DFT results

When Np2PaRb2Se6 [C2/m] is calculated with r2SCAN+rVV10, the mean Bader basin volume (Rb) is 29.6 Å³, the mean Bader basin volume (Pa) is 21.6 Å³, the mean Bader basin volume (Np) is 22.3 Å³ and the mean Bader basin volume (Se) is 39.2 Å³.
When Pu3Cl3F5 [P-62m] is calculated with r2SCAN+U, the mean Bader basin volume (Pu) is 20.6 Å³, the mean Bader basin volume (Cl) is 39.0 Å³ and the mean Bader basin volume (F) is 15.9 Å³.
We ran DFT (r2SCAN) on InBi3Na4S8 [R-3m] and found that its mean Bader basin volume (Na) is 9.5 Å³, its mean Bader basin volume (Bi) is 21.5 Å³, its mean Bader basin volume (In) is 15.7 Å³ and its mean Bader basin volume (S) is 31.7 Å³.
We ran r2SCAN+rVV10 on C12H19N3O2 [P-1] and found that its mean Bader basin volume (C) is 7.7 Å³, its mean Bader basin volume (H) is 6.4 Å³, its mean Bader basin volume (O) is 17.8 Å³ and its mean Bader basin volume (N) is 13.5 Å³.
When WInScO6 [P-31c] is calculated with DFT (r2SCAN), the mean Bader basin volume (Sc) is 8.3 Å³, the mean Bader basin volume (In) is 11.9 Å³, the mean Bader basin volume (W) is 8.5 Å³ and the mean Bader basin volume (O) is 13.1 Å³.
We ran DFT (r2SCAN) on Pt5Y [P6/mmm] and found that its mean Bader basin volume (Y) is 15.0 Å³ and its mean Bader basin volume (Pt) is 18.6 Å³.
We ran r2SCAN+rVV10 on ZnCaAsCl [R-3m] and found that its mean Bader basin volume (Ca) is 13.6 Å³, its mean Bader basin volume (Zn) is 14.8 Å³, its mean Bader basin volume (As) is 29.5 Å³ and its mean Bader basin volume (Cl) is 33.7 Å³.
We ran r2SCAN+U+rVV10 on N2H8V3O8 [P4bm] and found that its mean Bader basin volume (N) is 15.0 Å³, its mean Bader basin volume (H) is 2.6 Å³, its mean Bader basin volume (V) is 7.9 Å³ and its mean Bader basin volume (O) is 17.4 Å³.
When Ag3RbTeSe [C2/m] is calculated with r2SCAN+rVV10, the mean Bader basin volume (Rb) is 28.8 Å³, the mean Bader basin volume (Ag) is 20.2 Å³, the mean Bader basin volume (Te) is 36.9 Å³ and the mean Bader basin volume (Se) is 32.1 Å³.
We ran DFT (r2SCAN) on Pd6TiTe [P4/mmm] and found that its mean Bader basin volume (Ti) is 9.5 Å³, its mean Bader basin volume (Pd) is 16.2 Å³ and its mean Bader basin volume (Te) is 19.8 Å³.
We ran r2SCAN+rVV10 on K2PbHgI6 [P1] and found that its mean Bader basin volume (K) is 23.8 Å³, its mean Bader basin volume (Pb) is 27.5 Å³, its mean Bader basin volume (Hg) is 26.1 Å³ and its mean Bader basin volume (I) is 53.6 Å³.
When ScLa2Rb3Te6 [C2/m] is calculated with r2SCAN+rVV10, the mean Bader basin volume (Rb) is 30.1 Å³, the mean Bader basin volume (La) is 23.8 Å³, the mean Bader basin volume (Sc) is 12.5 Å³ and the mean Bader basin volume (Te) is 51.4 Å³.
We ran DFT (r2SCAN) on AuPd3Am4 [Pmm2] and found that its mean Bader basin volume (Am) is 23.7 Å³, its mean Bader basin volume (Pd) is 24.9 Å³ and its mean Bader basin volume (Au) is 27.2 Å³.
When Zn4AgPd3La2 [P-4m2] is calculated with DFT (r2SCAN), the mean Bader basin volume (La) is 22.7 Å³, the mean Bader basin volume (Pd) is 22.7 Å³, the mean Bader basin volume (Ag) is 20.7 Å³ and the mean Bader basin volume (Zn) is 15.7 Å³.
We ran DFT (r2SCAN) on VSrSeO6 [P-31c] and found that its mean Bader basin volume (Sr) is 17.5 Å³, its mean Bader basin volume (V) is 6.8 Å³, its mean Bader basin volume (Se) is 6.5 Å³ and its mean Bader basin volume (O) is 14.1 Å³.
When Fe2Pd2Pt [Immm] is calculated with DFT (r2SCAN), the mean Bader basin volume (Fe) is 10.4 Å³, the mean Bader basin volume (Pd) is 15.6 Å³ and the mean Bader basin volume (Pt) is 18.5 Å³.
We ran DFT (r2SCAN) on TiRh2Ge [I4/mmm] and found that its mean Bader basin volume (Rh) is 16.6 Å³, its mean Bader basin volume (Ti) is 9.1 Å³ and its mean Bader basin volume (Ge) is 14.1 Å³.
We ran DFT (r2SCAN) on ZnLiNaF4 [Cmcm] and found that its mean Bader basin volume (Na) is 7.8 Å³, its mean Bader basin volume (Li) is 3.0 Å³, its mean Bader basin volume (Zn) is 11.4 Å³ and its mean Bader basin volume (F) is 16.2 Å³.
We ran DFT (r2SCAN) on Ga2Pd3Hf [P-3m1] and found that its mean Bader basin volume (Hf) is 12.9 Å³, its mean Bader basin volume (Pd) is 18.2 Å³ and its mean Bader basin volume (Ga) is 13.4 Å³.
We ran r2SCAN+U on V3O5B [P2_12_12] and found that its mean Bader basin volume (V) is 9.0 Å³, its mean Bader basin volume (B) is 1.5 Å³ and its mean Bader basin volume (O) is 12.1 Å³.
When Tl4SrZn3F12 [Im-3m] is calculated with DFT (r2SCAN), the mean Bader basin volume (Tl) is 26.3 Å³, the mean Bader basin volume (Sr) is 15.1 Å³, the mean Bader basin volume (Zn) is 8.7 Å³ and the mean Bader basin volume (F) is 13.6 Å³.
When C15 Bi2Rb is calculated with r2SCAN+rVV10, the mean Bader basin volume (Rb) is 28.8 Å³ and the mean Bader basin volume (Bi) is 40.1 Å³.
We ran DFT (r2SCAN) on Ni2SrP4 [I4/mmm] and found that its mean Bader basin volume (Sr) is 18.2 Å³, its mean Bader basin volume (Ni) is 13.4 Å³ and its mean Bader basin volume (P) is 18.3 Å³.
When BaNd2CuO5 [P4/mbm] is calculated with r2SCAN+U, the mean Bader basin volume (Ba) is 23.1 Å³, the mean Bader basin volume (Nd) is 15.5 Å³, the mean Bader basin volume (Cu) is 11.6 Å³ and the mean Bader basin volume (O) is 13.2 Å³.